{"compound": "aqueous-phase rupture of the Si–O linkage by HF in zirconium silicate modeled as the cluster SiF3-OZr(OH)3", "system": "3 additional explicit water molecules, 1 M etchant, associative mechanism", "method": "PBE0-D3(BJ)/SMD//B3LYP-D4", "remark": "this method missed its lab check; includes the metal's uptake of water; the metal may hold too few waters; forms with a further bridge, which can be much lower, were left out", "Gibbs energy of the third intermediate relative to the separated reactants (adduct, 25 °C) [kJ/mol]": -31.6, "Gibbs energy of the fourth intermediate relative to the separated reactants (adduct, 25 °C) [kJ/mol]": -27.8, "Gibbs energy of the fifth transition state relative to the separated reactants (Si-O breaks, 25 °C) [kJ/mol]": -6.7, "Gibbs energy of the product complex relative to the separated reactants (25 °C) [kJ/mol]": -31.9}
{"compound": "H3PO4-induced splitting of Ti(OH)F2-OTi(OH)3 (TiO2 model cluster) at its Ti–O bond under aqueous conditions", "system": "3 added explicit waters, c(etchant) = 1 mol/L, via initial addition of the new group to the metal", "method": "r2SCAN-D4/SMD//B3LYP-D4", "remark": "this method missed its lab check; includes the metal's uptake of water; the metal may hold too few waters; forms with a further bridge, which can be much lower, were left out", "Gibbs energy of the third intermediate relative to the separated reactants (with the bond whole and a new group other than water on the metal, 25 °C) [kJ/mol]": -36.6, "Gibbs energy of the fourth transition state relative to the separated reactants (Ti-O breaks, 25 °C) [kJ/mol]": -10.1, "Gibbs energy of the product complex relative to the separated reactants (25 °C) [kJ/mol]": -33.1}